{"formula": "non-crystalline InGaZnO4 formed by cooling at 3 kelvin per picosecond", "case": "Ga atom (bonded to 4 O; 2.38 Å from the defect) at interstitial H (charge -1; as H on metal; nearest metals Zn at 1.7 Å, In at 2.0 Å, Ga at 2.4 Å, Zn at 3.0 Å and Ga at 3.1 Å)", "xc": "LAK on r2SCAN geometries", "remark": "such values missed their lab check; a learned potential made the glass; usually not the lowest form at this charge", "⁷¹Ga quadrupolar coupling constant C_Q [MHz]": -20.1}